| formula | case | theory | remark | result |
|---|---|---|---|---|
| lead-doped TiO₂ anatase with interstitial hydrogen (1 Pb in place of Ti and 2 H_int in 8 formula units) | lowest arrangement found, stress-free, space group P2, the ideal anatase cell's axes a ≤ b | DFT-LDA | not checked against measurements; includes local shifts around the defects | mean polar displacement Δ_Ti along a 0.025 Å; average polar displacement of Ti along b 0.025 Å; mean polar displacement Δ_Ti along c 0.000 Å; ionic contribution to the polarization based on formal charges 2.3 μC cm⁻² |
| TiO₂ (rutile) | (110) film strained 50% of the way to the lattice of SnO2, space group Ima2, the ideal rutile cell's axes a ≤ b | DFT (PBEsol) | not checked against measurements; its symmetry isn't settled; undoped rutile TiO2 comes out much too soft | mean polar displacement Δ_Ti along a 0.000 Å; average polar displacement of Ti along b 0.000 Å; mean polar displacement Δ_Ti along c 0.203 Å |
| Ruddlesden-Popper Sr2TiO4 | (001) film at +3% biaxial strain, space group Aea2, the ideal Ruddlesden-Popper cell's axes a ≤ b | DFT (PBEsol) | not checked against measurements; functionals give different space groups | mean polar displacement Δ_Ti along a 0.098 Å; average polar displacement of Ti along b 0.098 Å; mean polar displacement Δ_Ti along c 0.000 Å |
| rutile-type TiO₂ with 2 substitutional Al on the Ti sublattice and 1 vacancy on the O sublattice per 8-formula-unit cell | lowest arrangement found, (100) film at +1% biaxial strain, space group P1, the ideal rutile cell's axes | DFT (PBEsol) | not checked against measurements; undoped rutile TiO2 comes out much too soft; includes local shifts around the defects | mean polar displacement Δ_Ti along a 0.044 Å; average polar displacement of Ti along b 0.047 Å; mean polar displacement Δ_Ti along c 0.052 Å; ionic contribution to the polarization based on formal charges 14.6 μC cm⁻² |
| magnesium-doped TiO₂ anatase with interstitial hydrogen (1 Mg in place of Ti and 2 H_int in 8 formula units) | lowest arrangement found, stress-free, space group P1, the ideal anatase cell's axes a ≤ b | DFT (PBEsol) | not checked against measurements; includes local shifts around the defects | mean polar displacement Δ_Ti along a 0.006 Å; average polar displacement of Ti along b 0.031 Å; mean polar displacement Δ_Ti along c 0.002 Å; ionic contribution to the polarization based on formal charges 3.3 μC cm⁻² |
| rutile TiO₂ with 1 Ti replaced by Sc and 1 by P in a supercell of 8 formula units | lowest arrangement found, stress-free, space group Cm, the ideal rutile cell's axes a ≤ b | r2SCAN+rVV10 | not checked against measurements; undoped rutile TiO2 comes out much too soft; includes local shifts around the defects | mean polar displacement Δ_Ti along a 0.030 Å; average polar displacement of Ti along b 0.030 Å; mean polar displacement Δ_Ti along c 0.029 Å |
| rutile cell of 8 TiO₂ formula units in which tin replaces 2 of the titanium atoms | one quasi-random cell, stress-free, space group P1, the ideal rutile cell's axes a ≤ b | DFT-LDA | not checked against measurements; functionals disagree on how polar it is; undoped rutile TiO2 comes out much too soft; includes local shifts around the defects | mean polar displacement Δ_Ti along a 0.001 Å; average polar displacement of Ti along b 0.030 Å; mean polar displacement Δ_Ti along c 0.013 Å |
| anatase-type TiO₂ containing 1 oxygen vacancy and 2 Ti-site In for every 16 formula units | lowest arrangement found, stress-free, space group Pm, the ideal anatase cell's axes a ≤ b | DFT-LDA | not checked against measurements; includes local shifts around the defects | mean polar displacement Δ_Ti along a 0.000 Å; average polar displacement of Ti along b 0.014 Å; mean polar displacement Δ_Ti along c 0.025 Å; ionic contribution to the polarization based on formal charges 4.3 μC cm⁻² |
| 4-formula-unit SrTiO₃ perovskite supercell with 1 Ba substituted for Sr | (001) film at +3% biaxial strain, space group Pmm2, pseudocubic axes a ≤ b | r2SCAN+rVV10 | not checked against measurements; for one orientation of the dopants; its symmetry isn't settled; omits the quantum motion that keeps real SrTiO3 non-polar; includes local shifts around the defects | mean polar displacement Δ_Ti along a 0.153 Å; average polar displacement of Ti along b 0.153 Å; mean polar displacement Δ_Ti along c 0.000 Å |
| anatase TiO2 with 1 Zn for Ti and 2 Ta for Ti in 8 formula units | lowest arrangement found, stress-free, space group Cm, the ideal anatase cell's axes a ≤ b | r2SCAN+rVV10 | not checked against measurements; includes local shifts around the defects | mean polar displacement Δ_Ti along a 0.000 Å; average polar displacement of Ti along b 0.015 Å; mean polar displacement Δ_Ti along c 0.023 Å; ionic contribution to the polarization based on formal charges 2.1 μC cm⁻² |
| SrTiO₃ (perovskite, 4 f.u. cell, 1 In in place of Ti, 1 F in place of O) | lowest arrangement found, stress-free, space group P1, pseudocubic axes a ≤ b ≤ c | DFT (PBEsol) | not checked against measurements; omits the quantum motion that keeps real SrTiO3 non-polar; includes local shifts around the defects | mean polar displacement Δ_Ti along a 0.001 Å; average polar displacement of Ti along b 0.078 Å; mean polar displacement Δ_Ti along c 0.012 Å |
| TiO₂ (rutile) | (101) film clamped to the lattice of MoO2, space group P1, the ideal rutile cell's axes | DFT (PBEsol) | not checked against measurements; undoped rutile TiO2 comes out much too soft | mean polar displacement Δ_Ti along a 0.001 Å; average polar displacement of Ti along b 0.001 Å; mean polar displacement Δ_Ti along c 0.003 Å; ionic contribution to the polarization based on formal charges 0.7 μC cm⁻² |
| perovskite SrTiO3 with 1 Zr for Ti in 4 formula units | (001) film at -2% biaxial strain, space group P4, pseudocubic axes a ≤ b | DFT-LDA | not checked against measurements; for one orientation of the dopants; omits the quantum motion that keeps real SrTiO3 non-polar; includes local shifts around the defects | mean polar displacement Δ_Ti along a 0.000 Å; average polar displacement of Ti along b 0.000 Å; mean polar displacement Δ_Ti along c 0.095 Å |
| (N, F) co-doped CaTiO₃ perovskite (1 N and 1 F on O sites per 8 f.u.) | lowest arrangement found, stress-free, space group P1, pseudocubic axes a ≤ b ≤ c | DFT (PBEsol) | not checked against measurements; functionals disagree on how polar it is; includes local shifts around the defects | mean polar displacement Δ_Ti along a 0.017 Å; average polar displacement of Ti along b 0.012 Å; mean polar displacement Δ_Ti along c 0.050 Å |
| rutile-type TiO₂ with 2 substitutional Sc on the Ti sublattice and 1 vacancy on the O sublattice per 8-formula-unit cell | lowest arrangement found, stress-free, space group Imm2, the ideal rutile cell's axes a ≤ b | r2SCAN+rVV10 | not checked against measurements; undoped rutile TiO2 comes out much too soft; includes local shifts around the defects | mean polar displacement Δ_Ti along a 0.054 Å; average polar displacement of Ti along b 0.054 Å; mean polar displacement Δ_Ti along c 0.000 Å; ionic contribution to the polarization based on formal charges 7.6 μC cm⁻² |
| rutile-type TiO₂ with 2 substitutional Al on the Ti sublattice and 1 vacancy on the O sublattice per 8-formula-unit cell | lowest arrangement found, (101) film strained 50% of the way to the lattice of MoO2, space group P1, the ideal rutile cell's axes | DFT (PBEsol) | not checked against measurements; undoped rutile TiO2 comes out much too soft; includes local shifts around the defects | mean polar displacement Δ_Ti along a 0.060 Å; average polar displacement of Ti along b 0.061 Å; mean polar displacement Δ_Ti along c 0.046 Å |
| TiO₂ in the rutile structure with Al on 1 of the Ti sites and F on 1 of the O sites in 8 formula units | lowest arrangement found, (101) film clamped to the lattice of MoO2, space group P1, the ideal rutile cell's axes | DFT-LDA | not checked against measurements; functionals disagree on how polar it is; for one orientation of the dopants; undoped rutile TiO2 comes out much too soft; includes local shifts around the defects | mean polar displacement Δ_Ti along a 0.003 Å; average polar displacement of Ti along b 0.046 Å; mean polar displacement Δ_Ti along c 0.069 Å |
| rutile-type TiO₂ with 2 substitutional Dy on the Ti sublattice and 1 vacancy on the O sublattice per 8-formula-unit cell | lowest arrangement found, stress-free, space group Imm2, the ideal rutile cell's axes a ≤ b | DFT (PBEsol) | not checked against measurements; undoped rutile TiO2 comes out much too soft; includes local shifts around the defects | mean polar displacement Δ_Ti along a 0.082 Å; average polar displacement of Ti along b 0.082 Å; mean polar displacement Δ_Ti along c 0.000 Å; ionic contribution to the polarization based on formal charges 10.0 μC cm⁻² |
| SrTiO₃ perovskite with 2 In on Ti sites and 1 oxygen vacancy per 4 f.u. | lowest arrangement found, stress-free, space group Cm, pseudocubic axes a ≤ b ≤ c | DFT-LDA | not checked against measurements; omits the quantum motion that keeps real SrTiO3 non-polar; includes local shifts around the defects | mean polar displacement Δ_Ti along a 0.000 Å; average polar displacement of Ti along b 0.187 Å; mean polar displacement Δ_Ti along c 0.108 Å; ionic contribution to the polarization based on formal charges 23.0 μC cm⁻² |
| rutile TiO2 with 2 Al for Ti and 1 O vacancy in 8 formula units | lowest arrangement found, (110) film clamped to the lattice of SnO2, space group P1, the ideal rutile cell's axes a ≤ b | r2SCAN+rVV10 | not checked against measurements; undoped rutile TiO2 comes out much too soft; includes local shifts around the defects | mean polar displacement Δ_Ti along a 0.004 Å; average polar displacement of Ti along b 0.027 Å; mean polar displacement Δ_Ti along c 0.089 Å |
| rutile TiO2 with 2 In for Ti and 2 interstitial Li in 8 formula units | lowest arrangement found, stress-free, space group C2, the ideal rutile cell's axes a ≤ b | DFT-LDA | not checked against measurements; undoped rutile TiO2 comes out much too soft; includes local shifts around the defects | mean polar displacement Δ_Ti along a 0.000 Å; average polar displacement of Ti along b 0.000 Å; mean polar displacement Δ_Ti along c 0.012 Å |
| rutile TiO2 with 1 Zn for Ti and 1 O vacancy in 8 formula units | lowest arrangement found, stress-free, space group Cm, the ideal rutile cell's axes a ≤ b | r2SCAN+rVV10 | not checked against measurements; undoped rutile TiO2 comes out much too soft; includes local shifts around the defects | mean polar displacement Δ_Ti along a 0.001 Å; average polar displacement of Ti along b 0.001 Å; mean polar displacement Δ_Ti along c 0.100 Å |
| PbTiO₃ with the perovskite structure | (001) film at -1% biaxial strain, space group P4mm, pseudocubic axes a ≤ b | DFT-LDA | not checked against measurements; functionals give different space groups | mean polar displacement Δ_Ti along a 0.000 Å; average polar displacement of Ti along b 0.000 Å; mean polar displacement Δ_Ti along c 0.251 Å |
| anatase TiO₂:Sn (1 Sn_Ti per 8 f.u.) | (101) film at -2% biaxial strain, space group Cm, the ideal anatase cell's axes | r2SCAN+rVV10 | not checked against measurements; includes local shifts around the defects | mean polar displacement Δ_Ti along a 0.014 Å; average polar displacement of Ti along b 0.000 Å; mean polar displacement Δ_Ti along c 0.001 Å; ionic contribution to the polarization based on formal charges 1.1 μC cm⁻² |